PBEsol predicts that Ga2Si2O7 (space group P21/c) has an elastic Debye temperature of 581.9 K.